Computed values

The (001) surface of YB12 (Fm-3m) (11.2 Å film) was studied in PBE, where its N(E) within ~0.2 eV of E<sub>F</sub> equals 0.169 states/eV per atom.

Within r2SCAN, the (111) surface plane of fluorite-type cobalt disilicide (15.3 Å thin film) is found to have a N(E) within ~0.2 eV of E<sub>F</sub> of 0.444 states/eV per atom.

Within PBE, the (001) surface of RuCo5 (P2/m) (18.6 Å film) is found to have a N(E) within ~0.2 eV of E<sub>F</sub> of 1.173 states/eV per atom, a degree of spin polarisation around E<sub>F</sub> of -48.24 % and a maximum local spin moment of 1.936 Bohr magnetons.

Within PBE+D3(BJ), a sheet of 1T-platinum diselenide (No. 164) (3-layer slab) (remark: doubtful) is found to have a N(E) within ~0.2 eV of E<sub>F</sub> of 0.168 states/eV per atom.